Computed values

amorphous InGaZnO4 (cooled at 3 K/ps), In atom (bonded to 5 O; 3.74 Å from the defect) at an O vacancy holding one H (charge +1; as H on metal; the missing O was bonded to 1 Ga and 3 Zn; nearest metals Ga at 1.8 Å, Zn at 1.9 Å, Zn at 2.9 Å, Zn at 3.1 Å and Ga at 3.3 Å) / HSE06 on r2SCAN geometries (remark: such values missed their lab check, which had only other elements; a learned potential made the glass; includes a lasting rearrangement of the glass) / quadrupole coupling C_Q of ¹¹⁵In 240 MHz